ordered InCl₀.₆I₀.₄ (C2/m) was studied in PET-OMat-S (machine-learned potential), where its enthalpy of formation equals -0.80 eV atom⁻¹. The (001) surface of TlNa₄I₅ (Immm) (11.5 Å film) was studied in WC (remark: doubtful: it includes the strain energy of another functional's geometry), where its surface energy equals 0.27 J m⁻². Cobalt at the titanium position (Co_Ti) in B11 AuTi (1 in 16) was studied in DFT (PBEsol), where its energy of substitution equals 1.56 eV. Within DFT (r2SCAN), a neutral vacant silver site (Va_Ag) in CuPt-type AgPd (32-atom cell) is found to have a mean radial displacement of the defect's first coordination shell (positive outward) of -0.042 angstrom and a largest atomic shift in the host crystal of 0.064 angstrom. W substituting for Ta in TaRhAl2 (P4/mmm) (1 in 8) was studied in TPSS, where its N(E) within ~0.4 eV of E_F equals 0.362 states/eV per atom. A sheet of RhGaSe3 was studied in DFT (LDA), where its IP equals 5.68 eV. A neutral vacant zirconium site (Va_Zr) (site 1 of 7) in Zr₇C₃N₄ (Cm) (42-atom cell) was studied in SOGGA, where its N(E) within ~0.4 eV of E_F equals 0.254 states/eV per atom. PdNb2S4Se2 (C2/m) was studied in rVV10, where its N(E) within ~0.4 eV of E_F equals 0.190 states/eV per atom. P substituting for Te (site 1 of 2) in Cd5Se3Te2 (Cm) (1 in 6) was studied in DFT (r2SCAN) (remark: doubtful), where its M_tot per cell equals 0.426 μ_B and its highest spin magnetic moment among all atomic sites equals 0.068 μ_B. A neutral vacant barium site (Va_Ba) (site 1 of 2) in Ta₂ZrBa₃O₉ (P4/mmm) (30-atom cell) was studied in DFT (r2SCAN), where its N(E) within ~0.4 eV of E_F equals 0.172 states/eV per atom. Within PBEsol+DMFT, Pt₄Ni₂CoFe (I4/mmm) is found to have a computed bandgap energy of 0.00 eV. Within DFT (r2SCAN), a neutral silicon-on-germanium antisite defect (Si_Ge) (next to 2 Ge and 2 Si) in ordered Ge₂.₅Si₄.₅C (Pm) (32-atom cell) is found to have a computed HOMO-LUMO gap of 0.000 eV.